YRbTe2 in #194, (0001)-oriented surface, outermost layer half a plane of Rb, subsurface Te by r²SCAN+rVV10 (remark: The ionisation energy lies outside the usual range, so it may be wrong) => shift of the outer Rb atoms toward the vacuum, relative to the slab midplane -0.37 Å
LaPtIn in P-62m, (10-10) surface, ending in half a plane of LaPtIn over In by r²SCAN => shift of the outer In atoms toward the vacuum, relative to the slab midplane 0.15 Å, shift of the outer Pt atoms toward the vacuum, relative to the slab midplane -0.40 Å, shift of the outer La atoms toward the vacuum, relative to the slab midplane -0.22 Å
V2GeC MAX phase, (10-10)-oriented surface, outermost layer Ge (out of V2Ge), subsurface 2 V (out of V2Ge) and 2 C by r²SCAN => shift of the outer Ge atoms toward the vacuum, relative to the slab midplane -0.04 Å
elpasolite FeKCs2F6, (110)-oriented surface, outermost layer 2 F, subsurface Cs2KFeF2 by r²SCAN+U => shift of the outer F atoms toward the vacuum, relative to the slab midplane -0.18 Å
Sn2Te3 in Pnma, (101) surface, ending in half a plane of Te over Te, half a plane of Te and Sn by r²SCAN+rVV10 => shift of the outer Te atoms toward the vacuum, relative to the slab midplane -0.53 Å
Ba2TeF2 in I4/mmm, (101) surface, ending in half a plane of Te over F by r²SCAN+rVV10 => shift of the outer Te atoms toward the vacuum, relative to the slab midplane -0.27 Å
tetragonal CaSi2, (001)-oriented surface, outermost layer half a plane of Ca, subsurface Si by r²SCAN => shift of the outer Ca atoms toward the vacuum, relative to the slab midplane -0.14 Å
Pt5La in #191, (10-11)-oriented surface, outermost layer half a plane of Pt, subsurface Pt and LaPt2 by r²SCAN => shift of the outer Pt atoms toward the vacuum, relative to the slab midplane -0.14 Å